DFT results

At the DFT-PBEsol level, wurtzite ZnO [P63mc] shows a calculated band gap of 0.9 eV. Measurements on ZnO (P63mc) find a band gap of 3.2 eV (300 K). At the DFT (LDA) level, InAlO₃ [Cm] shows a mean electron effective mass of 0.28 electron masses. At the DFT-PBE level, a sheet of TaIrTe4 [Pmn21] (2 layers) shows a calculated band gap of 0.0 eV. At the optB86b-vdW level, the (101̄0) surface of NiCu₂Al₃ [P3̄m1] (10.7 Å thick film) shows a density of states within about 0.2 eV of the Fermi level of 0.292 states/eV per atom. At the DFT-r2SCAN level, the (001) surface of GeSiO4 [P-421m] (16.7 Å film) (remark: doubtful: it includes the strain energy of another functional's geometry) shows a surface energy of 2.9 J/m². According to DFT-PBEsol, the (001) surface of wolframite-type ScTaO₄ (7.7 Å thick film) has an electron affinity of 3.5 eV. According to DFT-PBE, a neutral Al vacancy in Ga3AlAs4 [R3m] (32-atom cell, from the pure elements) (remark: doubtful: it includes the strain energy of another functional's geometry) has a formation energy of 3.4 eV. At the PET-OMat-S (machine-learned potential) level, RuNiGe₂ [Pmn2₁] shows a shear modulus (Hill average) of 68.72 GPa, a Young's modulus (Hill average) of 179.8 GPa, a Poisson's ratio (Hill average) of 0.308, a longitudinal speed of sound in a polycrystal of 5.320 km/s, a transverse speed of sound in a polycrystal of 2.801 km/s and an elastic Debye temperature of 382.8 K. According to r2SCAN+rVV10, Bi₃SbS₂Te₂Se₂ [Cm] has an energy of mixing from Bi3SbS2Te4 and Bi3SbS2Se4 in the Cm structure of -12.79 meV/atom. At the DFT-PBEsol level, Na substituting for Li in LiCo2O4 [Imma] (1 in 4) shows a density of states within about 0.4 eV of the Fermi level of 0.591 states/eV per atom, a net spin moment of the cell of 0.001 μB and a largest spin moment on one atom of 2.324 μB. At the PBE+D3(BJ) level, the (100) surface of Al₄N₃F₃ [C2] (16.2 Å thick film) shows an ionization potential of 4.8 eV. According to revPBE, a neutral Te vacancy (V_Te) (next to 1 Cd and 3 Hg) in CdHg₂Te₃ [P3m1] (24-atom cell, μ_i = μ_i(pure element)) (remark: doubtful: it includes the strain energy of another functional's geometry) has a formation energy of 2.1 eV. At the DFT-PBEsol level, the (010) surface of Fe2Co [Fmmm] (7.9 Å film) shows a work function of 5.0 eV. According to DFT (LDA), ordered Sc₀.₅Al₀.₅N [C2/m] has a formation energy of -1.9 eV per atom. According to DFT-HSE06, Ca substituting for Y in YInGa2N4 [I-4] (1 in 4) has a calculated widest gap near the Fermi level of 1.521 eV, a calculated gap between filled and empty levels of 0.000 eV, a net spin moment of the cell of 1 μB and a largest spin moment on one atom of 0.177 μB. According to DFT (LDA), a sheet of MoTe2 [P21/m] (1 layer) (remark: doubtful: it includes the strain energy of another functional's geometry) has a formation energy of -0.1 eV per atom.